First-principles data

Cl₆CrPa (space group C2/m, monoclinic) by r²SCAN+U+rVV10 -> avg. Bader vol. (Cr) 11.4 Å3, avg. Bader vol. (Pa) 19.8 Å3, avg. Bader vol. (Cl) 30.5 Å3
Ca₂IrPdSn₄ (space group Amm2, orthorhombic) by DFT (r2SCAN) -> avg. Bader vol. (Ca) 14.2 Å3, avg. Bader vol. (Ir) 26.5 Å3, avg. Bader vol. (Pd) 23.2 Å3, avg. Bader vol. (Sn) 25.8 Å3
Sr2Ca2Bi2O (space group I4/mmm) by r²SCAN+rVV10 -> avg. Bader vol. (Sr) 21.2 Å3, avg. Bader vol. (Ca) 13.9 Å3, avg. Bader vol. (Bi) 55.2 Å3, avg. Bader vol. (O) 17.4 Å3
Ba₂GaNi₂ (space group C2/c, monoclinic) by DFT (r2SCAN) -> avg. Bader vol. (Ba) 28.8 Å3, avg. Bader vol. (Ni) 22.6 Å3, avg. Bader vol. (Ga) 24.1 Å3